crystal, system, functional, remark, bond dissociation energy at 0 K [eV]
gas-phase dissociation InCl2(dmp) → InCl(dmp) + Cl, dmp: 3-dimethylaminopropyl, PBE0-D3(BJ)//ωB97X-D3(BJ), not checked against measurements, 4.16
the gas-phase dissociation NiClBr → NiCl + Br, -, B2GP-PLYP-D3(BJ)//ωB97X-D3(BJ), not checked against measurements; spin-contaminated; an electronic state is unsure, 3.73